Simulation summary

[r²SCAN on HSE06 geometries] ordered Hf0.5Zr0.5O2 [Pc], tungsten atom occupying a hafnium lattice site complexed with hydrogen at an interstitial site, polar orthorhombic phase, Hf and Zr in alternate (001) planes, charge 0, spin 1/2, about C1 symmetry, nucleus: O with 1 H at 2.08 Å, 1 W at 2.12 Å, 2 Zr at 2.14 to 2.32 Å and 1 Hf at 2.15 Å, 2.12 Å from the atom with the most spin: quadrupole coupling eQVzz/h of ¹⁷O = -3.68 MHz, net spin on the atom (in its Voronoi cell) = 0.022 electrons